Simulation summary

DFT (PBE) predicts that hexagonal N3 Nb1 Ta2 [No. 174] has a density of states within about 0.4 eV of the Fermi level of 0.121 states/eV per atom.

optB88-vdW predicts that a N_{C} center in trigonal C2 Hf1 Nb1 [No. 156] (1/18 substitution) has a density of states within about 0.4 eV of the Fermi level of 0.421 states/eV per atom.

DFT (r2SCAN) gives Cu substituting for Fe (site 3 of 4) in Fe7Co4Ni3 [P4/mmm] (7.14% Cu) a density of states within about 0.4 eV of the Fermi level of 0.695 states/eV per atom, a spin polarisation near the Fermi level of -61.23 %, a net spin moment of the cell of 57.44 μB and a largest spin moment on one atom of 3.081 μB.

WC predicts that an As_{Sn} center (next to 3 Ge and 1 Sn) in trigonal Ge2 Si1 Sn3 [No. 156] (1/12 substitution) has a density of states within about 0.4 eV of the Fermi level of 0.133 states/eV per atom.

DFT (r2SCAN) predicts that a neutral V_{Ge} center in monoclinic Ge1 Ni1 Pd1 Si1 [No. 11] (supercell size: 32 atoms) has a density of states within about 0.4 eV of the Fermi level of 0.322 states/eV per atom.

DFT (PBE) gives a Ga_{Ge} center in orthorhombic Ge1 Hf1 Si1 Ti1 [No. 47] (25% Ga substitution) a density of states within about 0.4 eV of the Fermi level of 0.556 states/eV per atom.

DFT-LDA predicts that a Sn_{W} center (site 2 of 2) in trigonal Mo1 N2 W1 [No. 156] (12.5% Sn substitution) has a density of states within about 0.4 eV of the Fermi level of 0.358 states/eV per atom.

DFT (PBEsol) gives orthorhombic Ge3 Sn1 [No. 42] a density of states within about 0.4 eV of the Fermi level of 0.106 states/eV per atom.

SCAN predicts that a Ga_{Si} center (site 2 of 4) in monoclinic Pd1 Pt1 Si2 [No. 9] (12.5% Ga substitution) has a density of states within about 0.4 eV of the Fermi level of 0.235 states/eV per atom.

DFT (PBEsol) gives hexagonal La6 O12 Ti1 V1 [No. 189] a density of states within about 0.4 eV of the Fermi level of 0.522 states/eV per atom, a spin polarisation near the Fermi level of 20.65 % and an energy of mixing from La3TiO6 and La3VO6 in the P-62m structure of -2.930 meV/atom.

DFT (PBEsol) gives SnGe6Pb [P3m1] a density of states within about 0.4 eV of the Fermi level of 0.102 states/eV per atom.

optB88-vdW gives a sheet of NbSe2 (remark: doubtful) a density of states within about 0.4 eV of the Fermi level of 0.701 states/eV per atom.

DFT (PBEsol) gives a neutral V_{Co} center in gamma-Co2Zn11 (supercell size: 26 atoms) a density of states within about 0.4 eV of the Fermi level of 0.336 states/eV per atom.

vdW-DF predicts that a Ta_{Nb} center in hexagonal Nb1 S4 W1 [No. 187] (1/4 substitution) has a density of states within about 0.4 eV of the Fermi level of 0.356 states/eV per atom.

DFT (r2SCAN) gives a Nb_{W} center in MgCu2-type ZrW2 (1/16 substitution) a density of states within about 0.4 eV of the Fermi level of 0.485 states/eV per atom.

DFT (r2SCAN) predicts that Sr substituting for Ba in BaRh2 [Fd-3m] (1 in 8) has a density of states within about 0.4 eV of the Fermi level of 1.060 states/eV per atom.

DFT (PBEsol) predicts that tetragonal Cu2 F1 N1 [No. 115] has a density of states within about 0.4 eV of the Fermi level of 0.356 states/eV per atom.

DFT-LDA gives an As_{Ge} center (next to 2 Ge and 8 Mo) in tetragonal Ge3 Mo5 [No. 140] (8.33% As substitution) a density of states within about 0.4 eV of the Fermi level of 0.644 states/eV per atom.

r²SCAN+D3(BJ) gives MoNbS4 [P-6m2] (under -1.2% of biaxial strain in the (0001) plane) a density of states within about 0.4 eV of the Fermi level of 0.348 states/eV per atom.

DFT-LDA gives orthorhombic phosphorus [No. 64] a density of states within about 0.4 eV of the Fermi level of 0.091 states/eV per atom.

AM05 predicts that orthorhombic Al19 Ca6 Cu3 Sn2 [No. 35] (mid pair) has a density of states within about 0.4 eV of the Fermi level of 0.294 states/eV per atom.

DFT-LDA gives a neutral B_{i} center in orthorhombic B4 Mg1 Sc1 [No. 47] (supercell size: 24 atoms) a density of states within about 0.4 eV of the Fermi level of 0.198 states/eV per atom.

DFT (r2SCAN) predicts that a neutral V_{N} center (next to 3 Nb and 3 Ta) in monoclinic N6 Nb3 Ta2 Zr1 [No. 8] (supercell size: 36 atoms) has a density of states within about 0.4 eV of the Fermi level of 0.296 states/eV per atom.

TPSS gives a S_{N} center (site 2 of 3) in rhombohedral N5 Ti1 Zr4 [No. 166] (20% S substitution) a density of states within about 0.4 eV of the Fermi level of 0.425 states/eV per atom.

DFT (r2SCAN) predicts that C14 Laves phase LuOs2 has a density of states within about 0.4 eV of the Fermi level of 0.853 states/eV per atom.

DFT (PBE) gives a Co_{Fe} center in tetragonal Fe1 Ni2 [No. 139] (11.1% Co substitution) a density of states within about 0.4 eV of the Fermi level of 0.936 states/eV per atom, a spin polarisation near the Fermi level of -50.93 %, a net spin moment of the cell of 33.65 μB and a largest spin moment on one atom of 2.690 μB.

DFT (PBEsol) predicts that tetragonal As2 Cu2 Mg3 Te1 [No. 123] has a density of states within about 0.4 eV of the Fermi level of 0.323 states/eV per atom.

DFT (PBE) gives triclinic Ag1 Pt4 [No. 2] (remark: doubtful) a density of states within about 0.4 eV of the Fermi level of 1.151 states/eV per atom.

optB86b-vdW gives a neutral V_{Zn} center in orthorhombic Ag1 Cu1 Pt1 Zn1 [No. 25] (supercell size: 32 atoms) a density of states within about 0.4 eV of the Fermi level of 0.348 states/eV per atom.

DFT (PBE) gives Sn substituting for In (12-fold site) in In3Ga2 [I4/mmm] (1 in 15) (remark: doubtful) a density of states within about 0.4 eV of the Fermi level of 0.412 states/eV per atom.

LAK predicts that SrCd [Pm-3m] has a density of states within about 0.4 eV of the Fermi level of 0.730 states/eV per atom.

DFT (PBE) gives cubic Fe1 Ta3 [No. 225] a density of states within about 0.4 eV of the Fermi level of 0.789 states/eV per atom.